clean Mo(110), reaction MoCl5 → MoCl4* + Cl* at a full inhibitor layer of aniline (bound by aniline → C6H6N* + ½ H2; 2.6 per nm²), 1.54 nm² surface unit cell, gas-phase pressure of 10 Pa / transition-state theory on rev-vdW-DF2//r2SCAN+rVV10 (remark: not checked against measurements; each molecule is taken to wait as the bound ion; from a constrained structure, not a true saddle; the adsorbed precursor is ionized, so this holds only at about one per cell; the inhibitors move aside, over an unknown barrier; the top may be a constrained point on the way into the layer; with estimated vibrations) / decadic logarithm of the rate coefficient in s⁻¹ for reaction out of the adsorbed state at 400 °C -4.3
V_O with added N near the a-Al2O3/a-InGaZnO4 interface, z = 0.4 Å into amorphous Al2O3, with z = 0 at interface 2 / hybrid DFT (HSE06) (remark: one site in one model) / M_tot (spin) for charge state +1 0.00 Bohr magnetons / d(N–O), shortest bond of the N atom, q = +1 1.49 Å / net atomic charge on the N atom from IAO population analysis, charge state +1 -0.64 e